1. bare Cu(111) vs. methylated a-SiO<sub>2</sub> as a SiOCH model (2.8 nm⁻² Si-CH<sub>3</sub>, 1.4 nm⁻² OH), initial uptake of bis(N,N'-diisopropylacetamidinato)manganese with no inhibitor, precursor pressure at the surface 10 Pa: transition-state theory on rev-vdW-DF2//r²SCAN+rVV10 (no better than guessing on published processes) (remark: this method missed its lab check on sticking probabilities; first steps on ideal surfaces, not a film's selectivity; one patch of a glass that a learned potential made; the slab may have a lower form; this approach missed its lab check on selectivity; uptake on Cu(111) may be too high; uptake on SiOCH may be too high) log10(R_Cu(111)/R_SiOCH) for uptake at 150 °C 0.0, log10(R_Cu(111)/R_SiOCH) for uptake at 250 °C -0.7